Computed values

Compound; Case; Theory; Remark; Infrared intensity per cell for polarization perpendicular to the surface [km/mol]
α-cristobalite SiO2(101) with 4.9 single silanols per nm²; band of the O-H stretch of hydrogen-bonded OH bonded to Si (one mode per cell) at the reacting site after the step O-HfCl3* + iPrOH → O-HfCl2(OiPr)* + HCl (earlier: HfCl4 binds at O-H and loses Cl as HCl), 1.6 nm² cell; rev-vdW-DF2; "not checked against measurements; the product may have lower forms"; 130